Computed values

Ga₇Te₁₀(01-12) on top of BaMgF₄(010) was studied in r²SCAN+rVV10, where its separation work equals 0.245 J/m², its shortest interfacial contact distance equals 2.00 Å and its interfacial dipole equals 0.824 eV.
the CaMoO₄(001)/Bi₂O₃(010) interface was studied in r²SCAN+rVV10 with HSE06 band edges, where its valence-band offset (film minus the substrate) equals -2.43 eV and its conduction-band offset (film minus the substrate) equals -0.672 eV.
Within r²SCAN+rVV10, Ag(001) bonded to Y₂Si₂O₇(111) (thortveitite type) (remark: this method failed a lab check: a work of adhesion's change between two substrates) is found to have an ideal work of separation (W_sep) of 0.650 J/m², an effective work of adhesion min(W_sep, 2γ_metal) of 0.653 J/m² and a wetting angle θ of 120 deg.
Sr₃PdBi₂ [Pnma, No. 62] was studied in r²SCAN, where its bulk modulus K equals 36 GPa.
Within r²SCAN+rVV10 with HSE06 band edges, Fm-3m Al(111) on Pnma Ba3GeO(010) (remark: this method failed a lab check: a barrier's change between two metals on one substrate) is found to have a ΦBn of 0.565 eV and a ΦBp of 0.0149 eV.
Pt2Si [I4/mmm] (partner: GaN(10-10)) was studied in PBEsol, where its adhesion energy per unit area on GaN(10−10) calculated with PBEsol equals 1.69 J/m², its PBEsol-calculated adhesion-to-cohesion ratio for contact with GaN(10−10) equals 0.46 and its interface energy with GaN(10−10) (PBEsol) equals 1.93 J/m².
Pd(001) on SnO2(101) (rutile structure) was studied in r²SCAN+rVV10 with HSE06 band edges, where its ΦBn equals 0.299 eV.
Within r²SCAN+rVV10 with HSE06 band edges, IrO₂(101) on monoclinic ZrO₂(110) (remark: this method failed a lab check: a barrier's change between two metals on one substrate) is found to have a ΦBn of 2.56 eV and a ΦBp of 2.64 eV.
the BaCu₂O₂(100)/LiNbO₂(0001) interface was studied in r²SCAN+rVV10 with HSE06 band edges, where its valence-band offset (film minus the substrate) equals -1.61 eV and its conduction-band offset (film minus the substrate) equals -1.38 eV.
Sc₅Si₃(0001) on top of TaO₂(100) was studied in r²SCAN+rVV10, where its separation work equals 2.06 J/m², its shortest interfacial contact distance equals 1.90 Å and its contact potential Vc equals -1.98 eV.
Within r²SCAN+rVV10, YSi(010) on top of Sb(01-15), lattice match 4 is found to have a separation work of 1.33 J/m², a shortest interfacial contact distance of 2.60 Å and a contact potential Vc of -1.62 eV.
YRh2Si [P63/mmc] was studied in r²SCAN, where its atomic volume equals 16.5 Å3/atom.
Within r²SCAN+rVV10, Fd-3m NdMg2(110) on Fd-3m Pd13Te3(110) is found to have a separation work of 3.25 J/m², a shortest interfacial contact distance of 2.48 Å and a contact potential Vc of -1.78 eV.
Within r²SCAN+rVV10, MgGeAs2 [I-42d] is found to have a ρ_calc of 4.20 g/cc, an E_compound − E_competing phases of 13 meV atom⁻¹ and an atomization energy per atom of 3.35 eV per atom.
Within r²SCAN+rVV10, the MoCdTeO₆ homobilayer is found to have an interfacial work of separation of 0.549 J/m², an interlayer sliding stiffness of 39.8 GPa/nm and a gap between the layers' outermost nuclei of 1.22 Å.
TmTl(111) on top of monoclinic ZrO₂(110) was studied in r²SCAN+rVV10, where its shortest interfacial contact distance equals 2.12 Å and its interfacial dipole equals 0.668 eV.
Within r²SCAN+rVV10 with HSE06 band edges, Fm-3m CsF(100) on P-62m CaAgAs(10-10) is found to have a valence-band offset (film minus the substrate) of -5.65 eV.
In(101) bonded to SrO-terminated SrTiO₃(001) (cubic perovskite type) was studied in r²SCAN+rVV10 with HSE06 band edges, where its ΦBn equals 0.367 eV.
Within r²SCAN+rVV10, Pd(100) on top of InGa₃N₄(010) [wurtzite (11-20)] is found to have a shortest interfacial contact distance of 2.03 Å and an interfacial dipole of 0.474 eV.
Ti₄O₅(100) on top of Ba₃In₂O₆(001) was studied in r²SCAN+rVV10, where its shortest interfacial contact distance equals 1.87 Å and its interfacial dipole equals 0.229 eV.
Within r²SCAN+rVV10, Im-3m V(110) on Pm-3m FeRh(110) is found to have a separation work of 5.94 J/m² and a shortest interfacial contact distance of 2.51 Å.
Pa-3 PtAs2(110) on F-43m BeS(110) was studied in r²SCAN+rVV10, where its separation work equals 0.681 J/m², its shortest interfacial contact distance equals 2.24 Å and its interfacial dipole equals -0.129 eV.
tetragonal YSi₂(101) on top of CaSnF₆(01-12) was studied in r²SCAN+rVV10 (remark: this method failed a lab check: work of separation), where its separation work equals 1.85 J/m².
Within r²SCAN+rVV10 with HSE06 band edges, NdTe(100) on BaO(100) (remark: this method failed a lab check: a barrier's change between two metals on one substrate; 4f levels left out) is found to have a ΦBn of -0.102 eV and a ΦBp of 3.33 eV.